DFT results

formula; space group; theory; lattice constant a [Å]; lattice constant b [Å]; lattice constant c [Å]; density [g/cm³]; mean distance to the nearest neighbour [Å]
SnGeO2S2; Cmmm; GGA-PBE; 6.667; 8.427; 3.405; 4.991; 2.150